At the SevenNet-0 (machine-learned potential) level, Pb4SeTeS2 (Cmmm, orthorhombic) shows a V/N of 30.0 Å³/atom.
According to EAM (force field), Fe2PtPdNi2 (P4/mmm, tetragonal) (remark: doubtful: it relaxed to a cell whose proportions differ from the given one's by over 8%) has a V/N of 12.2 Å³/atom.